Task: estimate the rev-vdW-DF2 result for dissociation of adsorbed Mo(PF2) into Mo* and PF2* on Mo(110) (remark: the saddle has no imaginary mode on a rigid slab).
Answer: Mo-P distance in the transition state (breaking bond) 2.61 Å, net Bader charge on the adsorbate in the transition state -0.62 e and zero-point correction to the forward barrier -0.01 eV

Q: What does rev-vdW-DF2 give for the elementary step Mo(PF3)5* + * → Mo(PF3)4* + PF3* on tetragonal MoSi2(112) with Si termination?
A: The Mo-P distance in the transition state (breaking bond) is 3.96 Å, the magnitude of the transition state's imaginary frequency (rigid slab) is 26 cm-1, the net Bader charge on the adsorbate in the transition state is -0.40 e and the zero-point correction to the forward barrier is -0.05 eV.